Calculated properties

Q: What does HSE06 give for the LiTl2GaF6 (11-20) surface in P-3m1, #164 (11.7 Å thick layer)?
A: The mean distance to the nearest neighbour is 2.049 Å, the distance between the film's outermost nuclei is 11.51 Å and the shortest distance between two atoms is 1.844 Å.

Q: What does HISS give for a neutral Cu-on-Rh antisite (4-fold site) in Sc2Rh5CuB2 in P4/mbm, #127 (40-atom simulation cell)?
A: The density of states within about 0.4 eV of the Fermi level is 0.303 states/eV per atom.

Q: What does HSE06 give for Zn replacing Al in Ba2WAlO6 in Fm-3m, #225 (site fraction 1/4) (remark: doubtful: the run may have ended in a false, metastable or unconverged electronic or spin state)?
A: The substitution energy is 1.49 eV.

Q: What does PET-OMat-S (machine-learned potential) give for the CeOBiS2 (100) surface in P4/nmm, #129 (4.0 Å thick layer)?
A: The surface energy is 0.30 J/m2.